Computed values

tolovkite (IrSbS) / TASK / electron band mass: 1.09 m_e